Computed values

LDA predicts that δ-Al$_{3}$Ni$_{2}$ in P-3m1, no. 164 has a density of states within about 0.4 eV of the Fermi energy of 0.271 states/eV per atom.
PBE predicts that orthorhombic AsCo$_{2}$Ni$_{2}$P$_{3}$ in Pmm2, no. 25 has a density of states within about 0.4 eV of the Fermi energy of 0.601 states/eV per atom.
PBEsol predicts that WTiO4 in Pmn21 has a density of states within about 0.4 eV of the Fermi energy of 0.429 states/eV per atom, a Hill shear modulus of 114.9 GPa, a Young's modulus (Voigt–Reuss–Hill average) of 298.1 GPa, a Poisson's ratio (Hill) of 0.297, a longitudinal sound speed in the polycrystalline material of 7.234 km/s and a polycrystalline transverse sound velocity of 3.886 km/s.
PBE predicts that rhombohedral As$_{3}$Sn$_{4}$ in R-3m, no. 166 has a density of states within about 0.4 eV of the Fermi energy of 0.350 states/eV per atom.
LDA predicts that CHf$_{2}$In MAX phase has a density of states within about 0.4 eV of the Fermi energy of 0.275 states/eV per atom.
PBEsol predicts that cadmium on the silver site in rhombohedral AgCo in R-3m, no. 166 (1/16 substitution) has a density of states within about 0.4 eV of the Fermi energy of 1.125 states/eV per atom, an electron spin polarization in an energy window around E$_{F}$ of -72.22 %, a total magnetic moment per cell of 26.64 μ_B and a largest atomic spin magnetic moment of 1.779 μ_B.
PBE predicts that rhombohedral AsGaInN in R3m, no. 160 (remark: doubtful) has a density of states within about 0.4 eV of the Fermi energy of 0.090 states/eV per atom.
PBE predicts that tin on the indium site (site 3 of 3) in trigonal Ag$_{7}$In$_{3}$ in P3m1, no. 156 (with 11.1% tin) (remark: doubtful) has a density of states within about 0.4 eV of the Fermi energy of 0.347 states/eV per atom.
PBEsol predicts that titanium on the zirconium site (next to 6 Hf and 6 Zr) in hexagonal Hf$_{2}$PbZr$_{3}$ in P-6m2, no. 187 (with 8.33% titanium) has a density of states within about 0.4 eV of the Fermi energy of 0.924 states/eV per atom.
PBE gives an atomically thin sheet of NbS$_{2}$ (remark: doubtful) a density of states within about 0.4 eV of the Fermi energy of 0.678 states/eV per atom.
PBE gives monoclinic CGe$_{2}$Si$_{5}$ in Pm, no. 6 a density of states within about 0.4 eV of the Fermi energy of 0.136 states/eV per atom.
LDA gives hexagonal MoN$_{2}$Zr in P-6, no. 174 (remark: doubtful) a density of states within about 0.4 eV of the Fermi energy of 0.289 states/eV per atom.
RPBE predicts that Fe5Co2Ni3 in P2/m has a density of states within about 0.4 eV of the Fermi energy of 0.964 states/eV per atom, an electron spin polarization in an energy window around E$_{F}$ of -32.67 % and a largest atomic spin magnetic moment of 2.538 μ_B.
PBE gives orthorhombic FeHSe$_{2}$ in Pnma, no. 62 a density of states within about 0.4 eV of the Fermi energy of 0.631 states/eV per atom.
AM05 predicts that lead on the platinum site (next to 5 Ge, 4 Ni and 1 Si) in monoclinic Ge$_{3}$Ni$_{2}$Pt$_{2}$Si in Pm, no. 6 (1/8 substitution) has a density of states within about 0.4 eV of the Fermi energy of 0.397 states/eV per atom.
PBE predicts that IrS2 in Pa-3 (remark: doubtful) has a density of states within about 0.4 eV of the Fermi energy of 0.691 states/eV per atom.
PBE gives orthorhombic B$_{2}$Sc in Cmmm, no. 65 a density of states within about 0.4 eV of the Fermi energy of 0.298 states/eV per atom, an orientationally averaged unscreened plasma frequency of 5.539 eV and a direction-averaged ρλ of 9.993 10⁻¹⁶ Ω m².
r²SCAN+SOC gives palladium on the nickel site (site 3 of 3) in monoclinic Ni$_{3}$PtSi$_{4}$ in Pm, no. 6 (with 16.7% palladium) a density of states within about 0.4 eV of the Fermi energy of 0.295 states/eV per atom.
PBEsol gives a neutral germanium vacancy (next to 4 Si) in trigonal Ge$_{3}$Si$_{2}$Sn in P3m1, no. 156 (supercell of 24 atoms) a density of states within about 0.4 eV of the Fermi energy of 0.232 states/eV per atom.
PBE predicts that a neutral Ti vacancy in Ti2SiGe in C2/m (32-atom cell) has a density of states within about 0.4 eV of the Fermi energy of 0.643 states/eV per atom.
r2SCAN gives lanthanum on the strontium site in tetragonal Ir$_{2}$Sr in I4$_{1}$/amd, no. 141 (25% La-doped, under -1% (001) epitaxial strain) a density of states within about 0.4 eV of the Fermi energy of 0.786 states/eV per atom.
r2SCAN gives In substituting for Si (next to 1 Ge and 3 Sn) in Si2GeSn in P3m1 (5.56% In) a density of states within about 0.4 eV of the Fermi energy of 0.102 states/eV per atom.
PBE predicts that lead on the indium site in cubic In$_{2}$LiRu in Fm-3m, no. 225 (1/16 substitution) has a density of states within about 0.4 eV of the Fermi energy of 0.516 states/eV per atom.
RPBE predicts that Au has a density of states within about 0.4 eV of the Fermi energy of 0.309 states/eV per atom, a Hill shear modulus of 17.75 GPa, a Young's modulus (Voigt–Reuss–Hill average) of 50.61 GPa, a C$_{11}$ of 124.3 GPa, a C$_{12}$ of 107.2 GPa and a C$_{44}$ of 28.76 GPa. In experiments on it, the shear modulus is 28 GPa (hard), the Young's modulus is 78 GPa (isotropic), the C11 is 186 GPa (fcc), the C12 is 163.1 GPa (fcc, 298 K) and the C44 is 42 GPa (fcc).
LAK predicts that a neutral titanium-on-zirconium antisite defect in rhombohedral C$_{2}$TiZr in R-3m, no. 166 (supercell of 28 atoms) has a density of states within about 0.4 eV of the Fermi energy of 0.138 states/eV per atom.
PBEsol gives cobalt on the iron site in cubic Fe$_{4}$LaSb$_{12}$ in Im-3, no. 204 (with 12.5% cobalt) (remark: doubtful) a density of states within about 0.4 eV of the Fermi energy of 0.242 states/eV per atom and an electron spin polarization in an energy window around E$_{F}$ of -7.54 %.
PBEsol gives Ti6InAlC2 in P4/mmm (remark: doubtful: the average over energy may be far from the value at the Fermi level itself, and can even change the other way) a density of states within about 0.4 eV of the Fermi energy of 0.664 states/eV per atom.
PBE+D3 predicts that a neutral Cu vacancy (site 1 of 2) in Cu2ZnPbS4 in I-4 (32-atom cell) has a density of states within about 0.4 eV of the Fermi energy of 0.326 states/eV per atom.
PBE predicts that a neutral molybdenum vacancy in hexagonal Mo$_{2}$N$_{5}$TaW$_{2}$ in P-6m2, no. 187 (supercell of 40 atoms) has a density of states within about 0.4 eV of the Fermi energy of 0.444 states/eV per atom.
r2SCAN predicts that WN in P63mc has a density of states within about 0.4 eV of the Fermi energy of 0.629 states/eV per atom.
r2SCAN gives A15 Mo3Si in Pm-3n a density of states within about 0.4 eV of the Fermi energy of 0.468 states/eV per atom.
PBE+D3(BJ) gives a neutral selenium vacancy (site 1 of 5) in trigonal Pt$_{3}$Se$_{5}$Te in P3m1, no. 156 (supercell of 36 atoms) a density of states within about 0.4 eV of the Fermi energy of 0.318 states/eV per atom.